When N,N'-diisopropyl-N'',N''-dimethylguanidine adsorbed on α-cristobalite SiO2(101) with 4.9 single silanols per nm² (coverage 0.61 per nm², reacted: C9H22N3 (with H from the surface, unbound)) is calculated with ωB97M-V//r2SCAN+rVV10 (remark: the same calculation in r2SCAN+rVV10 missed its lab check; other products may be lower), the reactive adsorption energy from the gas (negative if exothermic) is -1.48 eV. When CF2 on fluorinated monoclinic HfO2(001) with F_br at 7.6 nm⁻² (coverage 0.95 per nm², reacted: split into CF (on Hf and O) and F (on Hf), 1 C-F bond opened) is calculated with rev-vdW-DF2//r2SCAN+rVV10 (remark: not checked against measurements; one of several forms of this termination; the surface is metastable, as it has a lower form; other products may be lower), the reactive adsorption energy from the gas (negative if exothermic) is -2.58 eV. We ran PBE0-D3(BJ)/SMD//B3LYP-D4 on Si–Si bond cleavage in the silicon cluster model Si(SiH3)(OH)2-SiH3 by aqueous HO2⁻ with the O–O bond left intact (explicit solvation by 3 further H2O, 1 mol dm⁻³ etchant, by an associative mechanism) (remark: this method missed its lab check; the change with temperature is unreliable) and found that its common logarithm of the transition-state theory (TST) rate per bond per second in 1 molar etchant at 80 °C is 7.0. When a Hf atom (bonded to 6 O at 1.98 to 2.21 Å; 2.1 Å from the defect's centre; 5.4 Å into the amorphous HfO2 from the electrode's outer plane) at an O vacancy (4.2 Å into the amorphous HfO2 from the electrode's outer plane) in a stack of amorphous HfO2 sandwiched between TiN(001) electrodes with 5.2 additional O atoms/nm² is calculated with PBEsol ΔSCF on r2SCAN geometries (remark: atoms' shifts narrowly missed their lab check; one small model of the interface; the stack has a lower, rebuilt form; includes a wider rearrangement of the stack; the oxide's binding energies are probably too high), the Hf 4f binding energy relative to gas-phase HfF4 (solid referenced to the Fermi level, gas to the vacuum level) is -8.91 eV. We ran DD-RSH-CAM on a manganese interstitial in ferroelectric orthorhombic zirconium oxide (remark: a lower state may be missing; less sure for a partly filled d or f shell; a charge may not be stable; the carriers may be the host's own; this method missed its lab check) and found that its ε(2-/3-) − Ev is 5.94 eV and its Ec − ε(2-/3-) is 0.53 eV. When aluminum and tantalum co-doped tetragonal-phase Hf0.5Zr0.5O2 (P42/nmc), at 6.25% and 6.25% of cation sites, respectively (polar-phase (001) in-plane lattice, ε∥ = -2%, this phase in its lowest-energy epitaxial orientation, single quasirandom Hf14Zr14Al2Ta2O64 supercell) is calculated with r2SCAN (remark: not checked against measurements; the tetragonal cell is distorted, and is tetragonal only on average), the shortest edge length of the pseudo-cubic unit cell is 4.910 angstrom, the bpc (apc ≤ bpc ≤ cpc) is 5.168 angstrom and the longest pseudocubic lattice parameter is 5.285 angstrom. We ran CCSD(T)//PBE0-D3(BJ) on the gas-phase reaction GaMe2(NiPr2) → GaMe2(NHiPr) + propene (remark: not checked against measurements) and found that its single-step enthalpy barrier at 298 K is 276.7 kJ mol⁻¹. When electron-impact cracking of CHClBr2 gas to CClBr2⁺ + H + 2e⁻ is calculated with ωB97M-V//ωB97X-D3(BJ), the thermochemical threshold at 0 K is 11.81 eV. We ran rev-vdW-DF2 on r2SCAN+rVV10 geometries on single Cr adatom on a free-standing pristine 1H-MoTe2 monolayer (remark: not checked against measurements; the top is a crossing of two electronic states; a trap on the path costs more to leave; assumes that the spin changes freely) and found that its energy barrier for passing through the monolayer from the landing site is 1.26 eV. When anti-site disordering in rhodium monosilicide (P213) (LRO parameter 0.75, ordered = 1, random = 0, no phonons, orientation-averaged) is calculated with r2SCAN + Kubo-Greenwood on PBEsol geometries (remark: not checked against measurements; the true value may be far higher, owing to localization; may be somewhat high, as the method gives the perfect crystal a resistivity too; the host has few or slow carriers, so it may be off severalfold; the lattice partly rebuilt itself on relaxing; not fully relaxed), the ρ0 is 323 μΩ-cm. When the gas-phase reaction CF4 → CF3 + F is calculated with ωB97M-V//PBE0-D3(BJ), the DH_298 (bond dissociation enthalpy) is 544.7 kJ mol⁻¹, the ΔG_rxn at 298 K and 1 bar is 496 kJ mol⁻¹, the ΔG_rxn at 500 K and 1 bar is 463 kJ mol⁻¹ and the ΔG_rxn at 700 K and 1 bar is 430 kJ mol⁻¹. We ran PBE0-D3(BJ)/SMD//B3LYP-D4 with no outer waters on the aqueous conversion of [Cd(H2O)7]²⁺ (capped trigonal prismatic, singlet) to [Cd(H2O)5]²⁺ (trigonal bipyramidal, singlet) (water gained or lost referenced to the liquid) (remark: not checked against measurements) and found that its ΔG⦵ at 25 °C is 2.7 kJ mol⁻¹. We ran ωB97M-V//ωB97X-D3(BJ) on the reaction TiCl(NH2)2⁺(g) → TiCl(NH2)(g) + NH2⁺(g) (remark: not checked against measurements) and found that its energy of dissociation at 0 K is 7.72 eV. When an N vacancy near the interface of Si3N4 deposited on the polar faces of GaN (interface 1 between GaN (Ga face, (0001)) and amorphous Si3N4, 3.7 Å into the Si3N4, 3 Si nearest neighbours) is calculated with TASK (remark: one site in one model; a metastable level in HSE06; the defect moves or rebonds away from this site; includes a wider rearrangement of the stack; not converged with the cell's size; the same calculation in HSE06 missed its lab check), the +1/0 CTL relative to the GaN VBM is 2.21 eV and the 0/-1 CTL relative to the GaN VBM is 1.84 eV. When gaseous HNCO (name: isocyanic acid) is calculated with ωB97X-D3(BJ), the Hirshfeld charge q(O) is -0.19 e, the Hirshfeld charge q(C) is 0.27 e and the net Hirshfeld charge on the NH fragment is -0.08 e. We ran RPBE on gallium substituting for ruthenium in B2 ruthenium monoaluminide (remark: not checked against measurements) and found that its isotropic elastic dipole (positive for lattice expansion) is 4.0 eV.